According to rev-vdW-DF2, a sheet of GeSb2Te4 (R3m) (1 layer) has an E_form of -0.1 eV per atom. At the HSE06@PBE level, the (110) surface of CaBrCl (P2/m) (14.2 Å film) shows a calculated band gap of 5.9 eV. According to GGA-PBE, ZrNbC2 (R-3m) (remark: doubtful: it includes the strain energy of another functional's geometry) has an E_form of -0.8 eV per atom. According to PET-OMat-S (machine-learned potential), MnSnSbAsO8 (Cm) has a modulus of rigidity (Hill average) of 33.21 GPa, a polycrystalline Young's modulus (Hill) of 84.04 GPa, a highest zone-center phonon frequency of the computed cell of 859.9 cm^-1 and a ΔH_mix relative to MnSnAs2O8 (C2/m) and MnSnSb2O8 (C2/m) of 11.21 meV atom⁻¹.